## MgBa$_{2}$As$_{2}$ (Cmc2$_{1}$)
SCAN+rVV10 results
remark: doubtful: it includes the strain energy of another functional's geometry
formation energy: -1.22 eV per atom

## cubic In$_{2}$Ge$_{2}$O$_{7}$, substitutional Sr on the In site, 1 in every 8 substituted
HISS results
calculated widest gap near the Fermi level: 3.768 eV
calculated gap between filled and empty levels: 0.000 eV
net spin moment of the cell: 1 μB
largest spin moment on one atom: 0.229 μB
lab value: undoped In2Ge2O7 (C2/m): band gap = 4.43 eV

## InCdAsS (11-20) surface (R3m), 12.7 Å thick film
EV93 results
electron affinity: 3.66 eV

## SnZrHf (10-10) surface (P-62m), 6.7 Å thick film
DFT-PBEsol results
density of states within about 0.2 eV of the Fermi level: 1.419 states/eV per atom